Relaxed structures from a DFT study of a Si vacancy near the interface of Si2N2O on Si(001)

They can include metastable forms and reference structures, such as a clean host or a free molecule. Learned potentials proposed many of the starting structures, and made any amorphous part.

A periodic cell (H8N50O25Si160, net moment 2 μB), relaxed in r2SCAN:
243
Lattice="11.5491 0 0 0 11.5491 0 -0.0578 0.2343 28.0609" pbc="T T T"
O 7.357 7.466 0.108
N 11.327 0.23 0.172
N 3.502 3.33 0.362
Si 9.493 3.91 0.72
Si 6.539 11.482 0.675
Si 1.384 0.332 0.893
Si 5.102 3.697 0.923
Si 5.894 7.624 0.869
Si 1.369 7.766 0.912
Si 9.701 0.097 0.986
Si 10.482 7.804 0.99
Si 2.077 4.021 1.142
Si 1.905 9.808 2.035
Si 5.82 1.808 2.104
Si 9.628 5.867 2.077
Si 5.968 9.64 2.097
Si 9.53 2.061 2.25
Si 5.591 5.704 2.189
Si 9.762 9.672 2.248
Si 1.677 2.083 2.412
Si 1.93 5.978 2.366
Si 7.652 5.809 3.443
Si 3.905 9.754 3.374
Si 3.813 1.914 3.482
Si 7.63 1.986 3.589
Si 11.48 5.77 3.593
Si 7.794 9.614 3.566
Si 0.1 9.746 3.608
Si 11.365 2.039 3.739
Si 3.833 5.924 3.691
Si 3.839 0.042 4.881
Si 3.842 3.877 4.867
Si 7.682 3.933 4.894
Si 7.694 7.699 4.906
Si -0.003 7.762 4.903
Si 3.877 7.894 4.91
Si 7.708 11.577 4.906
Si 11.521 0.071 5.006
Si 11.486 3.944 5.044
Si 5.755 3.935 6.245
Si 1.935 0.066 6.289
Si 5.769 0.056 6.251
Si 1.937 3.891 6.266
Si 9.553 3.933 6.333
Si 9.622 7.745 6.281
Si 1.933 7.781 6.261
Si 5.782 7.799 6.29
Si 9.59 11.59 6.33
Si 1.936 1.991 7.644
Si 5.777 2.006 7.601
Si 1.951 5.825 7.603
Si 5.751 5.842 7.629
Si 1.909 9.691 7.646
Si 9.597 1.991 7.661
Si 9.607 5.842 7.678
Si 5.778 9.717 7.655
Si 9.594 9.666 7.672
Si -0.001 1.995 8.995
Si 3.862 2.018 8.982
Si 7.674 2.003 9.007
Si 0.027 5.799 8.977
Si 3.836 5.822 8.999
Si 7.672 5.841 9.012
Si -0.006 9.684 9.015
Si 3.842 9.701 9.004
Si 7.68 9.706 9.039
Si 3.858 0.111 10.339
Si 0.015 7.718 10.32
Si 3.836 7.75 10.329
Si -0.002 0.089 10.361
Si 7.695 0.103 10.383
Si 0.014 3.893 10.395
Si 3.839 3.909 10.391
Si 7.695 3.91 10.39
Si 7.655 7.759 10.358
Si 9.624 7.724 11.637
Si 5.755 0.098 11.731
Si 9.633 0.103 11.731
Si 1.948 0.154 11.714
Si 5.729 7.716 11.71
Si 1.927 7.757 11.691
Si 1.932 3.899 11.811
Si 5.76 3.889 11.754
Si 9.633 3.892 11.764
Si 9.633 9.652 12.95
Si 1.917 9.738 12.954
Si 5.702 9.669 12.985
Si 5.755 1.993 13.128
Si 5.752 5.802 13.115
Si 1.928 5.872 13.113
Si 9.585 5.856 13.063
Si 1.94 1.991 13.216
Si 9.688 1.983 13.18
Si 7.673 9.534 14.206
Si 3.778 9.704 14.343
Si 0.009 9.829 14.278
Si 11.502 5.989 14.394
Si 7.708 1.93 14.524
Si 3.851 5.799 14.51
Si 7.681 5.767 14.467
Si 0.043 2.045 14.717
Si 7.652 11.36 15.594
Si 7.604 7.738 15.733
Si 3.77 7.806 15.722
Si -0.017 8.001 15.668
Si 7.803 3.88 15.902
Si 0.022 4.199 15.869
Si 11.448 11.492 15.945
Si 3.796 11.38 15.954
Si 3.781 4.159 16.194
Si 9.56 8.22 16.913
Si 5.85 10.671 16.906
Si 1.843 7.879 17.102
Si 5.652 8.156 17.062
Si 5.879 3.657 17.233
Si 9.363 11.122 17.166
Si 9.731 4.413 17.319
Si 1.82 11.1 17.274
Si 1.795 4.694 17.376
O 9.285 1.008 18.005
N 1.878 9.445 18.005
N 1.652 6.342 18.066
N 9.099 9.592 18.054
N 6.079 2.187 18.269
H 10.072 3.346 18.284
O 5.314 7.252 18.431
O 1.488 3.526 18.514
Si 9.764 6.583 18.475
N 1.918 0.664 18.614
N 6.305 4.684 18.632
Si 6.15 0.489 18.729
N 8.249 7.158 19.089
Si 1.722 2.213 19.424
Si 5.497 5.968 19.428
Si 8.848 1.455 19.49
Si 6.638 3.256 19.512
Si 8.289 8.852 19.48
N 4.848 11.213 19.61
Si 3.307 0.347 19.717
Si 1.093 6.574 19.717
N 10.995 7.048 19.676
Si 1.637 9.462 19.707
N 7.496 0.474 19.879
H 7.9 6.678 19.914
O 6.803 9.384 19.931
N 3.366 2.054 19.969
N 8.239 3.013 19.973
N 4.101 5.135 20.006
O 0.058 9.666 20.047
N 2.087 7.922 20.368
O 10.121 1.166 20.45
N 2.51 10.636 20.618
Si 4.112 3.412 20.671
Si 10.825 8.412 20.739
N 1.328 5.319 20.8
O 6.265 6.473 20.835
Si 5.501 10.01 20.752
N 0.803 2.489 20.946
O 5.705 3.116 20.852
N 9.206 8.793 20.953
Si 2.991 5.473 21.253
N 4.719 8.588 21.438
Si 7.488 0.336 21.596
Si 10.841 2.067 21.597
Si 8.428 3.266 21.688
O 10.04 3.496 21.792
Si 1.332 3.902 21.794
Si 3.068 8.132 21.824
N 3.05 3.877 21.884
N 6.021 11.134 21.992
H 7.686 4.44 22.127
Si 5.901 7.45 22.111
O -0.036 8.211 22.201
Si 2.415 10.781 22.291
N 8.707 10.979 22.348
N 8.031 1.772 22.494
N 3.047 6.581 22.529
Si 8.669 9.296 22.495
O 3.605 11.736 22.727
N 7.153 8.479 22.757
O 1.065 11.419 22.856
N 2.592 9.264 23.004
Si 5.127 0.324 23.222
N 10.745 1.424 23.222
Si 9.13 0.719 23.416
N 5.166 2.035 23.388
H 6.045 2.534 23.422
N 0.799 4.258 23.446
N 5.376 6.384 23.47
H 6.763 8.821 23.637
Si 11.09 8.08 23.761
Si 0.805 1.086 23.897
O 7.942 6.063 23.865
N 10.529 6.5 23.942
N 9.719 9.124 23.929
N 2.195 2.122 23.966
Si 3.77 5.972 23.999
Si 3.87 2.605 24.305
N 3.491 4.313 24.449
Si 11.312 5.103 24.43
Si 6.522 5.966 24.614
Si 1.885 3.675 24.675
Si 2.191 9.366 24.658
Si 9.204 5.944 24.824
N 5.399 11.352 24.818
N 0.873 8.224 24.859
N 8.512 11.568 24.913
N 9.866 4.353 25.019
H 1.782 10.703 24.968
H 5.212 10.406 25.123
O 6.548 4.465 25.226
Si 9.195 10.037 25.292
N 3.205 6.787 25.415
O 0.56 0.718 25.46
O 6.43 7.109 25.78
O 3.455 9.299 25.751
N 0.664 5.537 25.881
Si 1.507 6.986 25.882
N 4.123 2.073 25.973
Si 5.411 0.968 26.074
O 8.067 9.194 26.123
N 6.854 1.952 26.151
O 8.913 6.686 26.243
N 9.786 1.74 26.33
N 1.628 3.241 26.343
O 10.406 10.492 26.291
Si 8.25 0.982 26.374
Si 9.756 3.435 26.448
Si 10.971 0.479 26.549
Si 6.87 3.621 26.601
Si 7.696 7.703 26.609
Si 3.551 7.943 26.657
Si 2.939 2.433 27.148
Si 0.793 4.422 27.262
N 8.364 3.883 27.368
N 1.989 7.67 27.399
O 5.443 11.649 27.462
O 5.777 4.24 27.578
H 10.027 8.178 27.638
N 10.784 3.982 27.698
O 4.716 8.019 27.739
O 2.407 1.011 27.789
N 8.139 0.285 28.009

A periodic cell (H8N50O25Si160, charge -2, net moment 2 μB), relaxed in r2SCAN:
243
Lattice="11.5491 0 0 0 11.5491 0 -0.0578 0.2343 28.0609" pbc="T T T"
O 7.352 7.478 0.102
N 11.325 0.232 0.166
N 3.5 3.332 0.356
Si 9.493 3.909 0.725
Si 6.534 11.486 0.673
Si 1.382 0.333 0.891
Si 5.099 3.697 0.925
Si 5.888 7.629 0.868
Si 1.367 7.767 0.913
Si 9.699 0.097 0.984
Si 10.48 7.803 0.993
Si 2.075 4.02 1.141
Si 1.902 9.809 2.038
Si 5.817 1.808 2.108
Si 9.627 5.865 2.081
Si 5.962 9.644 2.097
Si 5.587 5.706 2.187
Si 9.759 9.672 2.248
Si 9.528 2.058 2.252
Si 1.674 2.082 2.413
Si 1.928 5.976 2.365
Si 7.647 5.806 3.446
Si 3.901 9.754 3.381
Si 3.81 1.913 3.49
Si 7.628 1.984 3.595
Si 11.48 5.767 3.596
Si 7.789 9.614 3.568
Si 0.096 9.746 3.613
Si 11.364 2.035 3.745
Si 3.83 5.923 3.694
Si 3.839 3.876 4.876
Si 7.678 3.932 4.901
Si 7.689 7.696 4.908
Si -0.006 7.759 4.909
Si 3.873 7.89 4.918
Si 3.835 11.588 4.891
Si 7.704 11.574 4.914
Si 11.517 0.068 5.016
Si 11.482 3.941 5.051
Si 1.931 0.062 6.302
Si 5.765 0.052 6.263
Si 1.933 3.886 6.278
Si 5.751 3.93 6.256
Si 9.55 3.929 6.343
Si 9.616 7.737 6.284
Si 1.928 7.776 6.272
Si 5.779 7.793 6.3
Si 9.584 11.585 6.342
Si 5.771 2.001 7.617
Si 1.947 5.821 7.618
Si 5.747 5.837 7.643
Si 1.933 1.987 7.659
Si 9.591 1.988 7.674
Si 9.599 5.84 7.689
Si 1.905 9.685 7.661
Si 5.775 9.71 7.667
Si 9.587 9.652 7.677
Si -0.008 1.991 9.008
Si 3.858 2.011 9.002
Si 7.669 1.997 9.024
Si 0.018 5.79 8.991
Si 3.833 5.807 9.018
Si 7.667 5.823 9.031
Si -0.016 9.678 9.025
Si 3.84 9.7 9.021
Si 7.678 9.698 9.052
Si 0.016 7.712 10.333
Si 3.834 7.742 10.34
Si 3.858 0.104 10.364
Si 7.68 0.092 10.398
Si 0.02 3.889 10.413
Si 3.839 3.899 10.422
Si 7.668 3.898 10.422
Si 7.644 7.747 10.374
Si 0.002 11.628 10.372
Si 9.62 7.716 11.648
Si 9.628 0.109 11.733
Si 1.937 0.19 11.727
Si 1.929 7.748 11.712
Si 5.718 7.692 11.737
Si 5.76 0.135 11.758
Si 5.749 3.817 11.806
Si 1.925 3.861 11.833
Si 9.627 3.874 11.769
Si 1.925 9.754 12.945
Si 5.696 9.675 12.973
Si 9.632 9.653 12.95
Si 1.949 5.849 13.125
Si 5.716 5.761 13.135
Si 9.581 5.841 13.069
Si 9.677 1.976 13.21
Si 2.091 1.985 13.29
Si 5.549 1.956 13.259
Si 7.666 9.535 14.204
Si 0.016 9.829 14.274
Si 11.509 5.974 14.392
Si 3.782 9.724 14.35
Si 7.659 1.93 14.465
Si 7.668 5.748 14.465
Si 3.836 5.722 14.578
Si 0.072 2.053 14.664
Si 7.649 11.376 15.577
Si 7.601 7.729 15.721
Si 3.777 7.791 15.694
Si -0.006 7.996 15.657
Si 7.776 3.856 15.897
Si 0.056 4.184 15.868
Si 3.815 11.454 15.912
Si 11.459 11.512 15.925
Si 3.702 3.885 16.092
Si 9.563 8.22 16.892
Si 5.841 10.674 16.884
Si 5.648 8.164 17.047
Si 1.863 7.882 17.089
Si 9.37 11.125 17.138
Si 5.809 3.689 17.197
Si 1.844 11.115 17.242
Si 9.735 4.406 17.284
Si 1.872 4.686 17.345
O 9.291 1.006 17.997
N 1.892 9.458 17.994
N 9.103 9.595 18.043
N 1.675 6.353 18.059
N 6.066 2.197 18.26
H 10.065 3.363 18.284
Si 9.763 6.578 18.448
O 5.316 7.28 18.44
O 1.487 3.558 18.532
N 1.924 0.674 18.603
N 6.299 4.699 18.623
Si 6.145 0.502 18.698
N 8.255 7.161 19.085
Si 1.726 2.228 19.401
Si 5.496 5.98 19.41
Si 8.841 1.463 19.47
Si 6.629 3.269 19.482
Si 8.293 8.856 19.458
N 4.848 11.223 19.602
Si 3.307 0.36 19.698
Si 1.098 6.579 19.687
N 10.998 7.053 19.66
Si 1.644 9.472 19.688
N 7.493 0.479 19.866
H 7.908 6.68 19.908
O 6.81 9.388 19.939
N 3.363 2.063 19.975
N 8.229 3.018 19.961
N 4.101 5.153 20.01
O 0.067 9.675 20.048
O 10.108 1.178 20.448
N 2.089 7.933 20.363
N 2.514 10.647 20.611
Si 4.112 3.428 20.656
Si 10.831 8.412 20.718
Si 5.501 10.021 20.732
O 5.704 3.131 20.841
N 1.324 5.339 20.802
O 6.261 6.481 20.832
N 0.799 2.499 20.942
N 9.213 8.801 20.94
Si 2.987 5.487 21.246
N 4.718 8.604 21.44
Si 7.484 0.344 21.576
Si 10.836 2.082 21.583
Si 8.416 3.272 21.667
O 10.027 3.506 21.792
Si 1.331 3.915 21.776
Si 3.065 8.142 21.811
N 3.047 3.89 21.878
N 6.019 11.14 21.984
H 7.677 4.442 22.119
Si 5.9 7.462 22.097
O -0.04 8.207 22.191
Si 2.413 10.789 22.279
N 8.7 10.987 22.34
N 8.022 1.779 22.487
N 3.045 6.594 22.528
Si 8.671 9.303 22.474
N 7.159 8.481 22.753
O 3.601 11.731 22.75
O 1.063 11.425 22.852
N 2.582 9.271 22.996
Si 5.131 0.325 23.214
N 10.74 1.434 23.212
Si 9.123 0.729 23.401
N 5.167 2.036 23.388
H 6.038 2.548 23.371
N 0.799 4.268 23.442
N 5.374 6.394 23.467
H 6.77 8.827 23.631
Si 11.088 8.084 23.747
Si 0.798 1.096 23.884
O 7.941 6.066 23.865
N 10.526 6.505 23.943
N 9.721 9.133 23.917
N 2.193 2.127 23.962
Si 3.768 5.981 23.989
Si 3.869 2.611 24.293
N 3.492 4.319 24.445
Si 11.312 5.109 24.429
Si 6.519 5.975 24.609
Si 2.186 9.371 24.646
Si 1.885 3.68 24.664
Si 9.203 5.948 24.823
N 5.407 11.357 24.815
N 0.869 8.226 24.852
N 8.513 11.577 24.906
N 9.865 4.359 25.02
H 1.769 10.703 24.969
H 5.209 10.414 25.121
O 6.546 4.476 25.23
Si 9.197 10.044 25.277
N 3.201 6.788 25.414
O 0.554 0.729 25.451
O 3.451 9.303 25.74
O 6.429 7.119 25.776
N 0.654 5.548 25.886
Si 1.503 6.993 25.878
N 4.12 2.077 25.965
Si 5.41 0.976 26.066
N 6.854 1.96 26.147
O 8.072 9.2 26.115
O 8.91 6.69 26.242
N 9.783 1.745 26.329
N 1.627 3.251 26.334
O 10.405 10.498 26.281
Si 8.248 0.985 26.369
Si 9.754 3.44 26.448
Si 10.969 0.485 26.543
Si 6.869 3.627 26.6
Si 7.695 7.712 26.604
Si 3.545 7.948 26.651
Si 2.936 2.438 27.14
Si 0.791 4.427 27.261
N 8.363 3.889 27.368
N 1.985 7.68 27.394
O 5.44 11.659 27.457
O 5.774 4.238 27.579
H 10.026 8.179 27.64
N 10.783 3.983 27.697
O 4.712 8.025 27.732
O 2.399 1.016 27.78
N 8.135 0.288 28.003

A periodic cell (H8N50O25Si160, charge -4, net moment 2 μB), relaxed in r2SCAN:
243
Lattice="11.5491 0 0 0 11.5491 0 -0.0578 0.2343 28.0609" pbc="T T T"
O 7.351 7.486 0.099
N 11.326 0.231 0.161
N 3.494 3.324 0.336
Si 9.491 3.913 0.737
Si 6.556 11.488 0.696
Si 1.38 0.328 0.898
Si 5.087 3.679 0.947
Si 5.89 7.627 0.883
Si 1.363 7.762 0.917
Si 9.699 0.099 0.99
Si 10.486 7.803 1.006
Si 2.083 4.014 1.145
Si 1.898 9.806 2.041
Si 5.809 1.795 2.113
Si 9.631 5.866 2.086
Si 5.951 9.647 2.096
Si 5.601 5.696 2.186
Si 9.531 2.064 2.252
Si 9.752 9.675 2.256
Si 1.677 2.081 2.414
Si 1.927 5.976 2.368
Si 7.65 5.817 3.444
Si 3.901 9.752 3.378
Si 3.811 1.93 3.493
Si 7.627 1.988 3.589
Si 11.48 5.781 3.606
Si 7.78 9.622 3.568
Si 0.092 9.745 3.623
Si 11.365 2.035 3.742
Si 3.838 5.927 3.695
Si 3.831 0.043 4.89
Si 3.836 3.882 4.888
Si 7.677 3.941 4.903
Si 7.687 7.705 4.92
Si -0.009 7.765 4.932
Si 3.874 7.897 4.929
Si 7.7 11.582 4.917
Si 11.515 0.073 5.024
Si 11.48 3.945 5.054
Si 1.931 0.069 6.31
Si 5.76 0.061 6.268
Si 1.928 3.898 6.289
Si 5.752 3.94 6.265
Si 1.931 7.784 6.285
Si 5.779 7.803 6.312
Si 9.608 7.755 6.304
Si 9.579 11.594 6.349
Si 9.547 3.939 6.351
Si 5.766 2.009 7.623
Si 1.939 5.831 7.63
Si 1.929 1.996 7.667
Si 9.59 1.996 7.683
Si 5.749 5.847 7.651
Si 9.594 5.852 7.7
Si 1.906 9.694 7.669
Si 5.769 9.722 7.677
Si 9.586 9.67 7.698
Si -0.01 2 9.019
Si 3.855 2.022 9.013
Si 7.664 2.003 9.033
Si 0.011 5.809 9.005
Si 3.831 5.817 9.025
Si 7.661 5.828 9.048
Si -0.011 9.699 9.044
Si 3.837 9.714 9.034
Si 7.67 9.713 9.07
Si 0.025 0.098 10.402
Si 3.848 0.115 10.381
Si 7.671 0.106 10.425
Si 0.013 3.907 10.418
Si 3.828 3.913 10.431
Si 7.654 3.898 10.441
Si 0.02 7.731 10.352
Si 3.833 7.753 10.351
Si 7.641 7.757 10.388
Si 9.634 0.118 11.742
Si 9.62 7.726 11.66
Si 1.935 7.784 11.733
Si 5.743 0.142 11.785
Si 1.954 0.25 11.777
Si 5.731 3.801 11.827
Si 1.908 3.872 11.836
Si 9.622 3.87 11.778
Si 5.715 7.702 11.753
Si 5.677 9.679 13.003
Si 9.638 9.662 12.964
Si 1.961 9.793 12.974
Si 5.712 5.759 13.137
Si 9.583 5.841 13.071
Si 1.951 5.867 13.119
Si 9.683 1.976 13.231
Si 5.462 1.949 13.31
Si 2.23 2.06 13.353
Si 7.666 9.538 14.209
Si 0.032 9.841 14.277
Si 11.514 5.98 14.393
Si 3.793 9.778 14.429
Si 7.638 1.913 14.462
Si 7.668 5.743 14.464
Si 0.116 2.055 14.645
Si 3.834 5.73 14.583
Si 7.634 11.365 15.598
Si 7.6 7.722 15.722
Si 3.792 7.795 15.685
Si 0.008 8.002 15.658
Si 7.77 3.842 15.889
Si 0.057 4.178 15.858
Si 11.499 11.521 15.931
Si 3.871 11.652 15.855
Si 3.675 3.842 16.035
Si 9.571 8.219 16.884
Si 5.788 10.655 16.865
Si 1.888 7.875 17.084
Si 5.652 8.161 17.053
Si 9.388 11.122 17.124
Si 5.791 3.661 17.175
Si 1.936 11.107 17.198
Si 9.735 4.401 17.272
Si 1.879 4.672 17.326
O 9.299 1.003 17.992
N 1.923 9.444 17.992
N 9.117 9.591 18.044
N 1.69 6.338 18.056
N 6.065 2.177 18.253
H 10.068 3.367 18.281
Si 9.769 6.573 18.435
O 5.317 7.267 18.449
O 1.504 3.545 18.527
N 1.946 0.658 18.597
N 6.285 4.68 18.61
Si 6.148 0.474 18.673
N 8.264 7.155 19.084
Si 1.741 2.21 19.386
Si 5.498 5.964 19.404
Si 8.303 8.852 19.449
Si 8.841 1.452 19.46
Si 6.624 3.252 19.466
N 4.859 11.21 19.609
Si 3.318 0.347 19.692
Si 1.107 6.569 19.676
N 11.008 7.046 19.654
Si 1.659 9.464 19.674
N 7.495 0.467 19.86
H 7.918 6.673 19.907
N 3.371 2.049 19.985
N 8.226 3.007 19.952
N 4.104 5.142 20.014
O 6.824 9.374 19.956
O 0.083 9.668 20.048
O 10.106 1.171 20.445
N 2.096 7.922 20.363
N 2.526 10.634 20.612
Si 4.116 3.418 20.657
Si 10.844 8.404 20.71
Si 5.508 10.013 20.731
O 5.709 3.121 20.837
N 1.327 5.331 20.8
O 6.266 6.463 20.832
N 0.804 2.489 20.934
N 9.226 8.795 20.935
Si 2.989 5.478 21.245
N 4.726 8.593 21.442
Si 7.487 0.335 21.567
Si 10.84 2.076 21.572
Si 8.415 3.261 21.655
O 10.027 3.497 21.782
Si 1.334 3.905 21.769
Si 3.07 8.132 21.807
N 3.05 3.881 21.879
N 6.025 11.129 21.99
H 7.681 4.433 22.112
Si 5.908 7.449 22.092
O -0.033 8.197 22.189
Si 2.42 10.777 22.277
N 8.704 10.979 22.333
N 8.024 1.771 22.48
N 3.049 6.584 22.528
Si 8.68 9.294 22.466
N 7.174 8.461 22.751
O 1.069 11.415 22.849
O 3.606 11.712 22.768
N 2.586 9.258 22.994
Si 5.139 0.315 23.22
N 10.744 1.426 23.202
Si 9.126 0.722 23.393
N 5.165 2.028 23.383
H 6.037 2.538 23.377
N 0.799 4.261 23.437
N 5.379 6.385 23.467
H 6.8 8.781 23.645
Si 11.095 8.079 23.744
Si 0.8 1.087 23.878
O 7.944 6.05 23.869
N 10.529 6.501 23.943
N 9.728 9.129 23.912
N 2.193 2.12 23.956
Si 3.771 5.971 23.989
Si 3.868 2.599 24.294
N 3.492 4.309 24.445
Si 11.317 5.103 24.428
Si 6.521 5.97 24.613
Si 2.194 9.36 24.645
Si 1.883 3.672 24.662
Si 9.207 5.943 24.827
N 5.422 11.354 24.821
N 0.875 8.217 24.85
N 8.52 11.575 24.897
N 9.87 4.356 25.02
H 1.776 10.691 24.966
H 5.237 10.407 25.125
O 6.534 4.477 25.243
Si 9.203 10.044 25.272
O 0.555 0.717 25.442
N 3.208 6.782 25.412
O 3.459 9.293 25.739
O 6.437 7.125 25.768
N 0.664 5.538 25.881
Si 1.51 6.985 25.881
N 4.118 2.061 25.962
Si 5.42 0.972 26.077
N 6.861 1.959 26.136
O 8.076 9.199 26.104
O 8.913 6.692 26.24
N 9.791 1.746 26.314
N 1.618 3.237 26.327
O 10.413 10.494 26.272
Si 8.256 0.985 26.364
Si 10.973 0.484 26.542
Si 9.756 3.439 26.451
Si 6.869 3.621 26.611
Si 7.699 7.715 26.607
Si 3.552 7.94 26.656
Si 2.93 2.427 27.138
Si 0.794 4.418 27.266
N 8.365 3.888 27.364
N 1.991 7.674 27.394
O 5.462 11.663 27.467
O 5.77 4.21 27.594
N 10.781 3.987 27.697
O 4.721 8.014 27.73
H 10.015 8.189 27.656
O 2.391 1.005 27.773
N 8.151 0.287 27.988

A periodic cell (H8N50O25Si160, charge +2), relaxed in r2SCAN:
243
Lattice="11.5491 0 0 0 11.5491 0 -0.0578 0.2343 28.0609" pbc="T T T"
O 7.357 7.467 0.107
N 11.325 0.226 0.171
N 3.503 3.32 0.359
Si 9.491 3.907 0.72
Si 6.542 11.478 0.67
Si 1.381 0.326 0.897
Si 5.102 3.693 0.922
Si 5.897 7.621 0.873
Si 1.369 7.761 0.913
Si 9.701 0.097 0.987
Si 10.483 7.806 0.994
Si 2.08 4.018 1.14
Si 1.907 9.805 2.04
Si 5.828 1.812 2.111
Si 9.632 5.869 2.082
Si 5.973 9.641 2.101
Si 5.598 5.703 2.194
Si 9.534 2.064 2.255
Si 9.767 9.675 2.254
Si 1.679 2.085 2.415
Si 1.935 5.978 2.368
Si 3.911 9.765 3.376
Si 3.82 1.927 3.486
Si 7.66 5.82 3.454
Si 7.639 2.003 3.601
Si 11.486 5.782 3.601
Si 7.8 9.628 3.572
Si 0.105 9.755 3.617
Si 11.37 2.053 3.748
Si 3.84 5.936 3.693
Si 7.72 0.042 4.914
Si 3.85 0.054 4.882
Si 3.855 3.892 4.873
Si 7.7 3.953 4.915
Si 7.702 7.714 4.917
Si 0.003 7.774 4.919
Si 3.885 7.907 4.914
Si 11.532 0.085 5.013
Si 11.498 3.959 5.056
Si 1.951 0.086 6.291
Si 5.778 0.077 6.253
Si 9.603 0.064 6.338
Si 1.953 3.914 6.276
Si 5.765 3.959 6.256
Si 1.946 7.806 6.272
Si 5.789 7.824 6.3
Si 9.627 7.775 6.303
Si 9.577 3.963 6.364
Si 1.954 2.011 7.647
Si 5.793 2.026 7.604
Si 1.97 5.851 7.615
Si 5.764 5.869 7.643
Si 9.617 2.009 7.677
Si 9.628 5.881 7.716
Si 1.929 9.718 7.657
Si 5.79 9.745 7.665
Si 9.608 9.698 7.694
Si 0.026 2.016 9.002
Si 3.881 2.043 8.984
Si 7.685 2.024 9.014
Si 0.068 5.868 9.013
Si 3.851 5.864 9.021
Si 7.675 5.877 9.037
Si 0.02 9.722 9.028
Si 3.86 9.74 9.023
Si 7.686 9.746 9.055
Si 0.035 0.111 10.383
Si 7.699 0.139 10.412
Si 3.88 0.155 10.365
Si 0.01 3.932 10.375
Si 3.848 3.929 10.397
Si 7.701 3.929 10.397
Si 0.091 7.794 10.381
Si 3.866 7.796 10.36
Si 7.68 7.805 10.376
Si 9.663 7.752 11.631
Si 9.658 0.124 11.726
Si 1.98 0.196 11.746
Si 5.756 7.772 11.738
Si 5.763 0.137 11.774
Si 5.763 3.946 11.762
Si 9.639 3.916 11.755
Si 1.916 3.992 11.764
Si 2.02 7.894 11.798
Si 9.716 9.674 12.936
Si 9.6 5.88 13.043
Si 5.783 5.85 13.125
Si 1.942 5.93 13.11
Si 5.766 9.715 13.051
Si 5.8 2.042 13.218
Si 9.675 2 13.167
Si 1.872 2.065 13.216
Si 2.129 9.892 13.157
Si 7.773 9.533 14.2
Si 0.092 9.821 14.275
Si 3.818 2.42 14.443
Si 11.507 6.008 14.377
Si 7.716 5.775 14.468
Si 3.861 5.87 14.48
Si 7.772 1.948 14.55
Si -0.022 2.104 14.689
Si 4.057 9.892 14.676
Si 7.619 11.352 15.578
Si 7.623 7.737 15.729
Si -0.025 7.998 15.666
Si 3.79 7.831 15.779
Si 11.328 11.518 15.848
Si 7.841 3.896 15.91
Si -0.013 4.223 15.854
Si 3.818 4.09 16.122
Si 5.721 10.594 16.72
Si 9.564 8.199 16.923
Si 1.821 7.842 17.089
Si 5.673 8.099 17.088
Si 5.909 3.665 17.213
Si 9.281 11.09 17.189
Si 9.736 4.408 17.347
Si 1.767 4.654 17.335
Si 1.338 11.025 17.493
O 9.303 0.99 17.984
N 1.665 6.299 18.043
N 1.797 9.444 18.015
N 9.097 9.567 18.064
N 6.056 2.16 18.203
H 10.105 3.324 18.282
O 1.481 3.489 18.469
Si 9.771 6.56 18.483
O 5.338 7.213 18.457
Si 6.078 0.455 18.637
N 1.837 0.632 18.609
N 6.299 4.65 18.629
N 8.251 7.128 19.081
Si 1.682 2.213 19.436
Si 8.821 1.422 19.467
Si 6.617 3.199 19.483
Si 5.504 5.925 19.453
Si 8.281 8.816 19.493
N 4.812 11.16 19.548
Si 3.282 0.302 19.707
Si 1.101 6.528 19.713
N 11.009 7.019 19.667
N 7.45 0.435 19.797
Si 1.631 9.408 19.759
N 3.335 2.013 19.909
N 8.219 2.977 19.935
H 7.894 6.641 19.901
O 6.789 9.357 19.899
N 4.101 5.088 20.006
O 0.05 9.626 20.055
O 10.098 1.129 20.422
N 2.104 7.875 20.356
N 2.489 10.612 20.617
Si 4.095 3.359 20.652
Si 5.484 9.971 20.729
O 5.68 3.029 20.809
N 1.332 5.272 20.786
O 6.276 6.43 20.847
Si 10.816 8.367 20.753
N 0.773 2.463 20.929
N 9.197 8.747 20.957
Si 2.992 5.421 21.258
N 4.717 8.544 21.418
Si 7.46 0.3 21.544
Si 10.806 2.032 21.582
Si 8.401 3.239 21.658
O 10.013 3.466 21.757
Si 1.315 3.865 21.804
Si 3.078 8.087 21.834
N 3.034 3.815 21.864
N 5.987 11.117 21.946
H 7.654 4.413 22.089
Si 5.901 7.415 22.121
O -0.029 8.177 22.201
Si 2.407 10.756 22.303
N 8.675 10.95 22.312
N 8.007 1.736 22.44
N 3.043 6.536 22.526
Si 8.658 9.27 22.499
O 3.594 11.727 22.7
N 7.14 8.463 22.753
O 1.049 11.393 22.843
N 2.599 9.234 22.996
Si 5.118 0.31 23.204
N 10.72 1.39 23.197
Si 9.099 0.688 23.39
N 5.148 2.022 23.366
H 6.027 2.516 23.445
N 0.781 4.233 23.436
N 5.369 6.36 23.472
H 6.746 8.81 23.63
Si 11.088 8.065 23.768
Si 0.784 1.06 23.889
O 7.935 6.047 23.861
N 10.522 6.489 23.943
N 9.72 9.119 23.917
N 2.171 2.102 23.954
Si 3.766 5.943 24.011
Si 3.851 2.578 24.299
N 3.473 4.286 24.435
Si 11.303 5.088 24.427
Si 6.519 5.948 24.62
Si 1.867 3.654 24.68
Si 2.199 9.345 24.661
Si 9.196 5.93 24.825
N 5.397 11.339 24.797
N 0.874 8.211 24.858
H 1.809 10.695 24.939
N 8.5 11.555 24.893
N 9.859 4.34 25.016
H 5.238 10.387 25.102
O 6.542 4.446 25.223
Si 9.187 10.027 25.287
O 0.547 0.685 25.447
N 3.205 6.769 25.416
O 3.459 9.279 25.749
O 6.422 7.093 25.781
N 0.674 5.51 25.865
Si 1.508 6.968 25.883
N 4.114 2.049 25.962
Si 5.409 0.951 26.065
N 6.85 1.939 26.138
O 8.054 9.18 26.103
O 8.907 6.676 26.241
N 9.784 1.727 26.318
N 1.621 3.215 26.344
O 10.388 10.482 26.293
Si 8.248 0.972 26.365
Si 9.751 3.421 26.448
Si 10.964 0.466 26.549
Si 6.866 3.606 26.601
Si 7.689 7.693 26.607
Si 3.552 7.925 26.663
Si 2.939 2.415 27.149
Si 0.791 4.404 27.261
N 8.36 3.868 27.37
N 1.988 7.655 27.398
O 5.448 11.637 27.456
O 5.773 4.229 27.575
H 10.021 8.18 27.643
N 10.78 3.976 27.695
O 4.713 8.007 27.747
O 2.409 0.996 27.795
N 8.141 0.282 28.005
